formula & case & functional & remark & result \\
\hline
a single Rh adatom on bare CoSi2(111), ending in a Si-Co-Si trilayer & including any reaction with the surface & r2SCAN+rVV10 & this method missed its lab check; it reacts with the surface, and a lower structure may well be missing & adsorption energy relative to the isolated gas-phase atom (positive = exothermic) 6.67 eV \\
a-SiO2 (4.1 OH/nm²) & reaction O-H* + HfCl4 → O-HfCl3* + HCl at a full inhibitor layer of CF3COOH (bound by CF3COOH + OH* → C2O2F3* + H2O; 3.4 per nm²), 1.45 nm² cell, gas at 10 Pa & transition-state theory on r2SCAN+rVV10 & not checked against measurements; one patch of a glass that a learned potential made; the slab has a lower form; with estimated vibrations & activation energy for reaction out of the adsorbed state from the Arrhenius equation at 250 °C 1.26 eV; log10(A / s⁻¹) for the reaction from the adsorbed state at 250 °C 13.1; base-10 logarithm of the unimolecular rate constant from the adsorbed state in s⁻¹ at 250 °C 1.0; log10 kr (reverse reaction, kr in s⁻¹) at 250 °C 12.5; log10 of the reaction probability per surface collision at 250 °C -9.8 \\
vacancy-compensated Sr-doped Hf0.5Zr0.5O2 in the antipolar Pbca structure, 9.38% Sr on cation sites, 4.69% V_O on O sites & stress-free, one quasi-random Zr15Hf14Sr3O61 cell & r²SCAN & not checked against measurements & energy relative to the polar orthorhombic Pca2_1 phase -26.9 meV per formula unit \\
cyclo[CH2CHCHCHCHCHCHCH](ads) → cyclo[CCHCH2CHCHCHCHCH](ads) + H(ads) on the Al-terminated (001) surface of θ-CuAl2 & - & harmonic transition-state theory on rev-vdW-DF2 & this method missed its lab check on barriers; the surface itself rearranges & log₁₀ of the forward rate constant kf (s⁻¹) at 200 °C -2.4; log₁₀ of the forward rate constant kf (s⁻¹) at 300 °C 0.3; log₁₀ of the forward rate constant kf (s⁻¹) at 400 °C 2.1; 300 °C reverse rate constant per site at unit coverages, log10(k/s⁻¹) 2.4 \\
vacancy-compensated Mn-doped ZrO2 (monoclinic, P21/c) with 3.12% Mn on cation sites and 1.56% vacancies on O sites & stress-free, one quasi-random Zr31MnO63 cell & HSE06 on r2SCAN+rVV10 geometries & not checked against measurements & HOMO offset relative to the polar orthorhombic Pca2_1 phase, with levels aligned at the anions 0.20 eV; conduction-band-minimum shift from the polar Pca21 phase's value, anion-aligned -0.03 eV \\
CH3CHO* on Ru(0001) & - & rev-vdW-DF2 & this method missed its lab check & surface binding energy of the adsorbate, Eb (negative if bound) -1.22 eV; E_f [CH4(g)/H2O(g)/H2(g) reference] 1.33 eV \\
NHNH* on Rh(111) & - & detailed balance with unit sticking on RPBE//rev-vdW-DF2 & the same calculation in rev-vdW-DF2 missed its lab check on binding energies & desorption rate constant at 200 °C, log10(k/s⁻¹) 6.2; desorption rate constant at 300 °C, log10(k/s⁻¹) 8.1; desorption rate constant at 400 °C, log10(k/s⁻¹) 9.3 \\
w-AlN with 8.33% B on the cation sublattice, ordered as complete columns parallel to c & stress-free, Al44B4N48 cell, lowest unconstrained path found for polarization reversal in 48 formula units & HSE06 on r2SCAN+rVV10 geometries & - & calculated band gap (at the transition state) 5.3 eV \\
Mo(110) (clean) vs. a-SiO2 (4.1 OH nm⁻²) & initial uptake of MoCl5 after the inhibitor (dimethylamino)trimethylsilane (100 Pa; a full layer wherever it stays), precursor at 10 Pa & transition-state theory on optB88-vdW//r2SCAN+rVV10 (no better than guessing on published processes) & r2SCAN+rVV10 missed its lab check on sticking probabilities; first steps on ideal surfaces, not a film's selectivity; one patch of a glass that a learned potential made; the slab has a lower form; this approach missed its lab check on selectivity; uptake on Mo(110) may be too high & base-10 logarithm of the uptake rate on Mo(110) relative to SiO2 at 250 °C 13.7 \\
intact O2 molecule in the interstitial space of amorphous In–Ga–Zn oxide (In/Ga/Zn = 4/2/3) & at a site beside a void where it rests at charge 0 as a triplet O2 molecule, with O bonded to no metal, and O bonded to In at 2.59 Å & DD-PBE0 & a learned potential made the glass; not checked against measurements, and a related check on crystals missed; one site in one model; includes a lasting rearrangement of the glass & effective correlation energy U_eff 0.55 eV \\
a-HfO2 (6.7 OH/nm²) & p-toluidine adsorbed, 1.19 nm² cell & rev-vdW-DF2//r2SCAN+rVV10 & not checked against measurements; one patch of a glass that a learned potential made & E_ads of the molecule (negative = bound) -1.30 eV \\
amorphous In-Ga-Zn oxide (In:Ga:Zn = 4:1:1) & In atom (bonded to 6 O at 2.09 to 2.44 Å), defect-free, quenched sample 2 & r2SCAN with semicore states & such values missed their lab check, which had only other elements; a learned potential made the glass & ¹¹⁵In quadrupolar coupling constant C_Q 234 MHz \\
Ag_Ta substitutional defect in amorphous Ta40W35Si25 & mean over sites & r²SCAN & a learned potential made the glass & QB(Ag) -0.45 e; Bader region volume of the Ag atom 16.3 Å^3; atomic magnetic moment of Ag 0.0 μB; nearest-neighbor distance of Ag 2.52 Å \\
AlN (aluminium nitride) & Ge substituting for Al, charge -1, atom: Ge with 3 N at 2.02 Å, part of the defect & PBEsol ΔSCF on r2SCAN geometries & such values missed their lab check & ΔEB(Ge 2p) relative to Ge_Al (q = +1) -2.48 eV \\
β-gallium sesquioxide & Co substituting for Ga, charge -1, spin 3/2, on the Ga site with 6 O at a mean 2.00 Å, about Cs symmetry, nucleus: Co with 6 O at 2.00 to 2.18 Å, part of the defect and with the most spin & r2SCAN on HSE06 geometries & transition-metal guests' couplings missed their lab check; the orbital term is left out, and may be large; in a test radical the isotropic part was over 25% off the all-electron value & ⁵⁹Co Fermi contact coupling constant -149 MHz; anisotropic ⁵⁹Co hyperfine parameter b (A∥ = a + 2b) -24.0 MHz \\
neutral Kr atom interacting with a neutral Xe atom in vacuum & lowest electronic state found, classical scattering by the repulsive part of the potential, Xe striking Kr at rest, by laboratory energy & scalar-relativistic r2SCAN & this method missed its lab check on noble gases' repulsion below 80 eV & Sn at 257 eV 738 eV Å²; Sn at 770 eV 1290 eV Å²; Sn at 2567 eV 2280 eV Å²; Sn at 7700 eV 3560 eV Å² \\
the reaction MoO2F2* → MoOF2* + O* on Mo(110) precovered with 10.7 H per nm² & 1.12 nm² cell & rev-vdW-DF2 & this method missed its lab check on clean surfaces' barriers; the clean surface was searched harder than the layer; only an estimate, as no saddle converged & coverage-induced shift of the transition-state energy from its clean-surface value, both relative to the gas phase 0.68 eV \\
orthorhombic Hf0.5Zr0.5O2 between W(001) electrodes & W atom (bonded to 13 W at 2.59 to 3.26 Å; 1.4 Å into the electrode from the electrode's outer plane that the polarization points towards) in a stack & LAK ΔSCF on r2SCAN geometries & atoms' shifts narrowly missed their lab check; one small model of the interface & tungsten 4f7/2 photoelectron binding energy Eb below the Fermi level, calibrated to one experimental reference line 30.94 eV; W 4f chemical shift from the mean binding energy in the electrode interior -0.07 eV \\
amorphous 3:1:2 indium-gallium-zinc oxide & O atom (bonded to 1 In and 3 Zn at 1.89 to 2.30 Å), defect-free, quenched sample 2 & LAK on r2SCAN geometries & such values missed their lab check; a learned potential made the glass & ¹⁷O quadrupolar coupling constant C_Q 1.91 MHz \\
oxygen vacancy near the a-HfO2/a-Al2O3 interface & 5.5 Å into the amorphous HfO2 from interface 1, total charge +2, reaction: H in the O vacancy + H on a nearby anion → the vacancy + H2 & HSE & one path at one site in one model; the reactants have a lower arrangement; not checked against measurements & forward energy barrier 0.25 eV; reaction energy (negative = exothermic) 0.00 eV \\
the reaction Ti(N(CH3)2)2Cl2(g) + 5/4 Al(CH3)3(g) → TiAl(s) + 1/4 Al(CH3)Cl2(g) + 2 CH3NCH2(g) + 3/2 CH3Cl(g) + 2 CH4(g) & - & ωB97M(2) with measured sublimation enthalpies and rev-vdW-DF2's formation energy of the solid & the same calculation in ωB97M-V missed its lab check & ΔrH(298 K) 3.43 eV \\
wurtzite Al0.67Sc0.33N doped with 8.33% Y on the cation sites & (0001) film at -3% biaxial strain, one quasi-random Al28Sc16Y4N48 cell & r²SCAN & the same calculation in HSE06 missed its lab check & calculated band gap (counting any defect levels) 3.6 eV \\
the gas-phase dissociative ionization e⁻ + CFBr → CBr + F⁺ + 2 e⁻ & - & CCSD(T)//ωB97X-D3(BJ) & - & thermochemical threshold Eth(0 K) 22.26 eV \\
gas-phase reaction Al(C2H5)2(CH3) → AlH(C2H5)(CH3) + C2H4 & - & r2SCAN+rVV10//PBE0-D3(BJ) & the same calculation in ωB97M-V missed its lab check & enthalpy of reaction at 298 K 128.2 kJ/mol \\